B at the (21-31) twin boundary in hcp Ru, 1.07 solute atoms per nm² by RPBE (remark: the same calculation in r2SCAN missed its lab check) → lowest segregation energy E_seg,min with respect to the most stable solute site in bulk Ru (negative if bound) -2.09 eV